Calculated properties

formula	system	functional	remark	standard electrode potential relative to the standard hydrogen electrode (SHE) [V]
aqueous half-reaction [CrO2F4]²⁻ + 3 H⁺ + 3 e⁻ ⇌ [CrF4(OH)(H2O)]²⁻	-	PBE0-D3(BJ)/SMD//B3LYP-D4 with no outer waters	the same calculation in ωB97M-V/SMD missed its lab check; the method's mean absolute error on like measurements is 0.38 V	1.75
aqueous half-reaction [Cu(C3H2O4)2(H2O)]²⁻ + e⁻ ⇌ [Cu(C3H2O4)2(H2O)]³⁻	ligand, in any protonation state: malonate	PBE0-D3(BJ)/SMD//B3LYP-D4 with no outer waters and a literature proton hydration energy	the same calculation in ωB97M-V/SMD missed its lab check; the method's mean absolute error on like measurements is 0.38 V	-0.68
aqueous half-reaction [Cu(CH3S)(H2O)4]⁺ + e⁻ ⇌ [Cu(CH3S)(H2O)2] + 2 H2O	ligand, in any protonation state: methanethiolate	r2SCAN-D4/SMD//B3LYP-D4 with 12 explicit outer waters	the method's mean absolute error on like measurements is 0.30 V; a structure keeps a stray imaginary mode	0.10
aqueous half-reaction [MoOF(OH)2(H2O)2] + H⁺ + e⁻ ⇌ [MoF(OH)3(H2O)2]	-	PBE0-D3(BJ)/SMD//B3LYP-D4 with 12 explicit outer waters	the method's mean absolute error on like measurements is 0.19 V	-0.36
the aqueous half-reaction [Co(OH)3(H2O)3] + e⁻ ⇌ [Co(OH)3(H2O)2]⁻ + H2O	-	ωB97M-V/SMD//B3LYP-D4 with 12 explicit outer waters	the method's mean absolute error on like measurements is 0.19 V	0.85
the aqueous half-reaction [TiCl2(H2O)4]²⁺ + e⁻ ⇌ [TiCl2(H2O)4]⁺	-	LC-ωPBE-D3(BJ)/SMD//B3LYP-D4 with no outer waters and a literature proton hydration energy	the same calculation in ωB97M-V/SMD missed its lab check; the method's mean absolute error on like measurements is 0.44 V	1.65
the aqueous half-reaction [RuO2F3(H2O)]⁻ + 2 H⁺ + 2 e⁻ ⇌ [RuF3(OH)2(H2O)]⁻	-	ωB97M-V/SMD//B3LYP-D4 with no outer waters	this method missed its lab check; the method's mean absolute error on like measurements is 0.49 V	1.46
aqueous half-reaction [SnF3(OH)(H2O)2] + 2 e⁻ ⇌ [SnF3(OH)]²⁻ + 2 H2O	-	r2SCAN-D4/SMD//B3LYP-D4 with no outer waters and a literature proton hydration energy	the same calculation in ωB97M-V/SMD missed its lab check; the method's mean absolute error on like measurements is 0.26 V	-0.40
the aqueous half-reaction [SbCl2(OH)4]⁻ + 2 H⁺ + 2 e⁻ ⇌ [SbCl2(OH)2]⁻ + 2 H2O	-	ωB97M-V/SMD//B3LYP-D4 with 12 explicit outer waters plus a DLPNO-CCSD(T) correction found without them	the method's mean absolute error on like measurements is 0.09 V	0.63
aqueous half-reaction [MoO(OH)4]⁻ + H2O + H⁺ + e⁻ ⇌ [Mo(OH)5(H2O)]⁻	-	r2SCAN-D4/SMD//B3LYP-D4 with no outer waters	the same calculation in ωB97M-V/SMD missed its lab check; the method's mean absolute error on like measurements is 0.26 V	-1.16
aqueous half-reaction [SbOF(OH)4]²⁻ + 2 H⁺ + 2 e⁻ ⇌ [SbF(OH)4]²⁻ + H2O	-	PBE0-D3(BJ)/SMD//B3LYP-D4 with no outer waters	the same calculation in ωB97M-V/SMD missed its lab check; the method's mean absolute error on like measurements is 0.38 V	0.37
aqueous half-reaction [VO(H2O)5]²⁺ + e⁻ ⇌ [V(OH)2(H2O)4]⁺	-	ωB97M-V/SMD//B3LYP-D4 with no outer waters and a literature proton hydration energy	this method missed its lab check; the method's mean absolute error on like measurements is 0.49 V	0.68
coupled transfer of 2 e⁻ and 2 H⁺ to the [Ge(OH)5]⁻ anion in water to form [Ge(OH)3]⁻ plus 2 H2O	-	r2SCAN-D4/SMD//B3LYP-D4 with 12 explicit outer waters	the method's mean absolute error on like measurements is 0.30 V	-0.34
the aqueous half-reaction [MoCl4(H2O)2] + e⁻ ⇌ [MoCl4(H2O)2]⁻	-	PBE0-D3(BJ)/SMD//B3LYP-D4 with 12 explicit outer waters	the method's mean absolute error on like measurements is 0.19 V	0.66
aqueous half-reaction [Fe(NH3)2(H2O)4]³⁺ + e⁻ ⇌ [Fe(NH3)2(H2O)4]²⁺	-	PBE0-D3(BJ)/SMD//B3LYP-D4 with no outer waters and a literature proton hydration energy	the same calculation in ωB97M-V/SMD missed its lab check; the method's mean absolute error on like measurements is 0.38 V	1.35
the aqueous half-reaction [RuOF4(H2O)] + 2 H⁺ + 2 e⁻ ⇌ [RuF4(H2O)2]	-	ωB97M-V/SMD//B3LYP-D4 with 12 explicit outer waters	the method's mean absolute error on like measurements is 0.19 V; spin-contaminated	2.19
aqueous half-reaction [CuO(H2O)4]⁺ + e⁻ ⇌ [Cu(OH)2(H2O)3]	-	PBE0-D3(BJ)/SMD//B3LYP-D4 with 12 explicit outer waters	the method's mean absolute error on like measurements is 0.19 V	1.99
the aqueous half-reaction [CrF3(H2O)3] + e⁻ ⇌ [CrF3(H2O)]⁻ + 2 H2O	-	ωB97M-V/C-PCM//B3LYP-D4 with no outer waters and a literature proton hydration energy	the same calculation in ωB97M-V/SMD missed its lab check; a structure keeps a stray imaginary mode	-0.64
the aqueous half-reaction [Ge(OH)3(H2O)2]⁺ + 2 e⁻ ⇌ [Ge(OH)3]⁻ + 2 H2O	-	r2SCAN-D4/SMD//B3LYP-D4 with no outer waters and a literature proton hydration energy	the same calculation in ωB97M-V/SMD missed its lab check; the method's mean absolute error on like measurements is 0.26 V	-0.29
the aqueous half-reaction [Ru(C2O4)(H2O)4]⁺ + e⁻ ⇌ [Ru(C2O4)(H2O)4]	ligand, in any protonation state: oxalate	LC-ωPBE-D3(BJ)/SMD//B3LYP-D4 with no outer waters and a literature proton hydration energy	the same calculation in ωB97M-V/SMD missed its lab check; the method's mean absolute error on like measurements is 0.44 V	0.17
aqueous half-reaction [Co(NH3)5(H2O)]³⁺ + e⁻ ⇌ [Co(NH3)5(H2O)]²⁺	-	LC-ωPBE-D3(BJ)/SMD//B3LYP-D4 with no outer waters and a literature proton hydration energy	the same calculation in ωB97M-V/SMD missed its lab check; the method's mean absolute error on like measurements is 0.44 V	0.63
electrode reaction [CoF2(H2O)4]⁺ + e⁻ = [CoF2(H2O)4] in aqueous solution	-	ωB97M-V/SMD//B3LYP-D4 with 12 explicit outer waters	the method's mean absolute error on like measurements is 0.19 V	1.68
aqueous half-reaction [SnCl4(H2O)2] + 2 e⁻ ⇌ [SnCl4]²⁻ + 2 H2O	-	ωB97M-V/SMD//B3LYP-D4 with 12 explicit outer waters	the method's mean absolute error on like measurements is 0.19 V; a species may have a lower form	-0.01
aqueous half-reaction [Au(C2O4)(H2O)2]⁺ + 2 e⁻ ⇌ [Au(C2O4)(H2O)]⁻ + H2O	ligand, in any protonation state: oxalate	ωB97M-V/C-PCM//B3LYP-D4 with no outer waters and a literature proton hydration energy	the same calculation in ωB97M-V/SMD missed its lab check	1.68